First-principles data

[r2SCAN] Ga2TiIr3O12 in Cmmm, No. 65: density = 8.41 g/cm³, energy above competing phases = 40 meV/atom, cohesive energy = 5.23 eV/atom, states at Fermi level = 0.23 per eV per atom
[r2SCAN] Tm3MgPt12 in P4/mmm: density = 18.28 g/cm³, energy above competing phases = 6 meV/atom, states at Fermi level = 0.75 per eV per atom
[r2SCAN+rVV10] Cs2Cd3S4 in Pnma, No. 62: density = 4.66 g/cm³, energy above competing phases = -39 meV/atom, cohesive energy = 3.05 eV/atom
[r2SCAN] AlPaCl8 in I-4, No. 82: density = 3.07 g/cm³, energy above competing phases = 8 meV/atom, cohesive energy = 4.01 eV/atom
[r2SCAN] Sc3CuZn2N in Imma: density = 5.41 g/cm³, energy above competing phases = 14 meV/atom, cohesive energy = 4.26 eV/atom, states at Fermi level = 0.60 per eV per atom
[r2SCAN+rVV10] Y5Bi2Te4 in R-3m: density = 6.41 g/cm³, energy above competing phases = 50 meV/atom, cohesive energy = 4.78 eV/atom, states at Fermi level = 0.24 per eV per atom
[r2SCAN+rVV10] NaNbSb in P4/nmm: density = 5.61 g/cm³, energy above competing phases = 121 meV/atom, cohesive energy = 3.91 eV/atom, states at Fermi level = 0.60 per eV per atom
[r2SCAN] Ni21Cd2In4SbN7 in P4/mmm, No. 123: density = 8.95 g/cm³, energy above competing phases = 21 meV/atom, cohesive energy = 4.26 eV/atom, states at Fermi level = 0.44 per eV per atom